| formula | space group | theory | remark | net magnetic moment μ [μ_B/atom] | measured |
|---|---|---|---|---|---|
| CsZr28Se30 | P-6 | r2SCAN | the magnetic order is undecided | 0.0 | - |
| Pb2P2S6 | P21/c | r2SCAN | - | 0.0 | - |
| HoIrIn | P-62m | r2SCAN | 4f moments left out | 0.0 | - |
| AsGaNaSbSr₃Te₂ | P2₁/c | r2SCAN+rVV10 | - | 0.0 | - |
| Ba₄NO₁₃Ti₆ | I4/mmm | r2SCAN | - | 0.0 | - |
| Ni₂₃O₂₄Os | P3̄m1 | r2SCAN+U | - | 0.0 | - |
| Fe₂O₃ | Cmcm | r2SCAN | - | 0.0 | Fe2O3 (γ (maghemite)): saturation moment per atom = 0.478 μB |
| Lu₂O₇Si₂ | C2/m | r2SCAN+rVV10 | - | 0.0 | - |
| AlC₁₆Si₁₄V | P3m1 | r2SCAN | - | 0.0 | - |
| VSiAs | P4/nmm | r2SCAN | - | 0.0 | - |
| BiCoTi | F4̄3m | r2SCAN | - | 0.0 | - |
| O₇ReY₃ | C222₁ | r2SCAN | - | 0.0 | - |